tetragonal Ba2SeTe (P4/nmm) (periodic 4/4 multilayer) was studied in PBE (remark: doubtful), where its effective mass of electrons equals 0.33 m0. Within PBE, CuPt-ordered GaAlAs2 (R3m) is found to have an effective mass of electrons of 0.05 m0. hexagonal WS2 (tungsten disulfide) (P63/mmc) was studied in PBE, where its effective mass of electrons equals 0.50 m0. hexagonal LiRbSe2 (P63/mmc) was studied in PBE, where its effective mass of electrons equals 0.65 m0. monoclinic S4Se3TeW4 (Pm) was studied in rev-vdW-DF2 (remark: doubtful), where its effective mass of electrons equals 0.53 m0. triclinic Ge2O8SiSn (P1) (periodic 2/2 multilayer) was studied in PBEsol, where its effective mass of electrons equals 0.53 m0. Within PBE, monoclinic AlInN2 (Cm) is found to have an effective mass of electrons of 0.16 m0. Within PBEsol, orthorhombic CdSeTeZn (Pmm2) (periodic 1/1 multilayer) is found to have an effective mass of electrons of 0.07 m0. Within PBEsol, triclinic LaNbO8ScTa (P1) (periodic 2/2 multilayer) (remark: doubtful) is found to have an effective mass of electrons of 3.05 m0. Within mBJ, monoclinic Cd3S2Se2Zn (Pm) is found to have an effective mass of electrons of 0.22 m0. Within PBEsol, rhombohedral AgLiO6Ta2 (R32) (periodic 1/1 multilayer) is found to have an effective mass of electrons of 0.61 m0. ScAlB2N4 (P3m1) (1 + 1 superlattice) was studied in LDA, where its effective mass of electrons equals 1.14 m0. Within PBEsol, trigonal Al2In2N6ScY (P3m1) (periodic 2/2 multilayer) (remark: doubtful: the cell may not be fully relaxed) is found to have an effective mass of electrons of 0.63 m0. Within PBEsol, tetragonal As2Ca2OSr2 (I4/mmm) (periodic 1/1 multilayer) is found to have an effective mass of electrons of 0.29 m0. Within PBE, monoclinic Pb2SSe3Sn2 (Pm) (periodic 2/2 multilayer) is found to have an effective mass of electrons of 0.24 m0. Be4IBr6Cl (Pm) (1 + 1 superlattice) was studied in LDA, where its effective mass of electrons equals 0.29 m0. tetragonal BrCs2I (P4/mmm) (periodic 1/1 multilayer) was studied in LDA, where its effective mass of electrons equals 0.29 m0. Within GLLB-SC, monoclinic Cd2MgSe4Zn (Pm) (periodic 1/1 multilayer) is found to have an effective mass of electrons of 0.14 m0. Within r2SCAN, Al4SbAs3 (P3m1) is found to have an effective mass of electrons of 0.17 m0. monoclinic GeHfO8SiZr (P2) (periodic 2/2 multilayer) was studied in r2SCAN (remark: doubtful), where its effective mass of electrons equals 2.91 m0. orthorhombic MgSe2Zn (Pmc21) (periodic 1/1 multilayer) was studied in LDA, where its effective mass of electrons equals 0.14 m0. monoclinic Ge2SSe2Sn2Te (Pm) (periodic 2/2 multilayer) was studied in MS2 (remark: doubtful: the gap is so narrow that the bands may be inverted), where its effective mass of electrons equals 0.22 m0. SnGe3S2Se2 (Pm) was studied in rev-vdW-DF2, where its effective mass of electrons equals 0.24 m0. Within PBE+D3(BJ), trigonal CdMgS2Se2Zn2 (P3m1) (periodic 4/4 multilayer) is found to have an effective mass of electrons of 0.15 m0. orthorhombic HfO8Si2Ti (Cmmm) (periodic 2/2 multilayer) was studied in PBE, where its effective mass of electrons equals 0.83 m0. CuAu-ordered AsGa2P was studied in PBEsol, where its effective mass of electrons equals 0.07 m0. Within PBEsol, Pb2HfTiN4 (Cm) (1 + 1 superlattice) is found to have an effective mass of electrons of 0.45 m0. GaAlAsP (Pm) (3 + 3 superlattice) was studied in GLLB-SC, where its effective mass of electrons equals 0.14 m0. trigonal HfS6Se2Sn2Zr (P3m1) (periodic 1/1 multilayer) was studied in vdW-DF-cx, where its effective mass of electrons equals 0.56 m0. tetragonal HfO6Pb2Zr (P4mm) (periodic 1/1 multilayer) was studied in PBE, where its effective mass of electrons equals 0.31 m0. orthorhombic KLi2NaTe2 (Pccm) (periodic 2/2 multilayer) was studied in PBEsol, where its effective mass of electrons equals 0.23 m0. Within r2SCAN, orthorhombic GaInS2 (Pmn21) is found to have an effective mass of electrons of 0.28 m0.